Computed values

| Compound | Symmetry | Theory | Remark | Result |
|---|---|---|---|---|
| Li2IBr | Pna2_1, no. 33 | r2SCAN+rVV10, for one domain at 0 K | - | abs(d_33) 17.0 pC/N |
| RhPb2 | I4/mmm | r2SCAN | - | ρ 11.97 g/cc; energy relative to competing phases 83 meV per atom; atomisation energy per atom 3.73 eV per atom; total density of states (TDOS) at E_F 0.51 per eV per atom |
| caesium arsenate | R3m, no. 160 | r2SCAN | without LO-TO splitting | highest Γ-point phonon frequency 800 cm-1 |
| Y-Pt compound Y5Pt3 | P6_3/mcm, no. 193 | r2SCAN, from the Fermi surface | - | average unscreened plasma frequency 2.47 eV |